When Cr(IO3)(SeO3) (P3) is calculated with r²SCAN+U, with HSE06's ε∞, the g33,max is 382.4 mV m/N, the maximum electromechanical coupling coefficient k_t² is 33.4 %, the maximum thickness-shear mode (TSM) coupling k² is 14.9 % and the maximum energy harvesting figure of merit e31,f²/ε is 1.9 GPa.